{"formula": "Mo2K2O7", "sg": "C2/m", "xc": "r²SCAN", "net moment [μB/atom]": 0.0}
{"formula": "RuMgSr2Si2", "sg": "P4/nmm", "xc": "GGA-PBEsol", "net moment [μB/atom]": 0.0}
{"formula": "SrCaAlTaO6", "sg": "Pc", "xc": "r²SCAN", "net moment [μB/atom]": 0.0}
{"formula": "Zr4CsN5", "sg": "P63/mmc", "xc": "r2SCAN+rVV10", "net moment [μB/atom]": 0.0}
{"formula": "RhNb2Ta4Se2", "sg": "I4/mmm", "xc": "rev-vdW-DF2", "net moment [μB/atom]": 0.0}
{"formula": "Y2LaS4", "sg": "Cmcm", "xc": "r²SCAN", "net moment [μB/atom]": 0.0}
{"formula": "BeRu2Dy2Si3", "sg": "Amm2", "xc": "r²SCAN", "remark": "4f moments left out", "net moment [μB/atom]": 0.0}
{"formula": "ZrSc2C", "sg": "R-3m", "xc": "r²SCAN", "net moment [μB/atom]": 0.0}
{"formula": "CuCa3AsSe2", "sg": "P63/mmc", "xc": "r2SCAN+rVV10", "net moment [μB/atom]": 0.0}
{"formula": "Ni8WSb", "sg": "R-3m", "xc": "r²SCAN", "net moment [μB/atom]": 0.0}
{"formula": "ordered Mg0.25Cd0.75Se", "sg": "P-43m", "xc": "r2SCAN+rVV10", "net moment [μB/atom]": 0.0}
{"formula": "TaNbSi4", "sg": "F222", "xc": "r2SCAN+rVV10", "net moment [μB/atom]": 0.0}
{"formula": "Bi3LaO9", "sg": "P-31m", "xc": "r2SCAN+rVV10", "net moment [μB/atom]": 0.0}
{"formula": "CrCl2", "sg": "C2/m", "xc": "r2SCAN+U+rVV10", "net moment [μB/atom]": 0.0}
{"formula": "SnCdRb2S4", "sg": "C2/c", "xc": "r²SCAN", "net moment [μB/atom]": 0.0}
{"formula": "AlNi5Co2", "sg": "I4/mmm", "xc": "r²SCAN", "net moment [μB/atom]": 0.8}
{"formula": "Ti3Ba6Te2O18", "sg": "Cm", "xc": "r²SCAN", "net moment [μB/atom]": 0.0}
{"formula": "Pd2CsGeAs", "sg": "P21/m", "xc": "r²SCAN", "net moment [μB/atom]": 0.0}
{"formula": "OsAsP", "sg": "P212121", "xc": "r²SCAN", "net moment [μB/atom]": 0.0}
{"formula": "W7Mo", "sg": "R-3m", "xc": "r²SCAN", "net moment [μB/atom]": 0.0}
{"formula": "PbV2O7", "sg": "P-31c", "xc": "r²SCAN", "net moment [μB/atom]": 0.0}
{"formula": "Mg9Sb2AsN3", "sg": "P-3m1", "xc": "r2SCAN+rVV10", "net moment [μB/atom]": 0.0}
{"formula": "Be3ZnCd4S8", "sg": "P1", "xc": "r2SCAN+rVV10", "net moment [μB/atom]": 0.0}
{"formula": "HgRb2H4", "sg": "Cmcm", "xc": "r2SCANh", "net moment [μB/atom]": 0.0}
{"formula": "Mg2Ca3Se5", "sg": "I-4", "xc": "r2SCAN+rVV10", "net moment [μB/atom]": 0.0}
{"formula": "NiMg4Cu4O9", "sg": "Cm", "xc": "HSE", "net moment [μB/atom]": 0.0}
{"formula": "Be2PbSi2O7", "sg": "Pmn21", "xc": "r²SCAN", "net moment [μB/atom]": 0.0}
{"formula": "V13O33", "sg": "Cm", "xc": "r2SCAN+U", "remark": "the magnetic order is undecided", "net moment [μB/atom]": 0.0}
{"formula": "B6Sb", "sg": "P-3m1", "xc": "r²SCAN", "net moment [μB/atom]": 0.0}
{"formula": "Ni7YAg23KF48", "sg": "P-1", "xc": "r2SCAN+U", "net moment [μB/atom]": 0.1}
{"formula": "ZrGeTe4", "sg": "Cmc21", "xc": "vdW-DF-cx", "net moment [μB/atom]": 0.0}
{"formula": "Cd11GdAsO8S3", "sg": "P1", "xc": "r²SCAN", "remark": "the magnetic order is undecided", "net moment [μB/atom]": 0.3}